Simulation summary

Co3Cu [I4/mmm], -0.8% biaxial strain in the (110) plane by PET-OMat-S (machine-learned potential) → volume 11.0 Å³/atom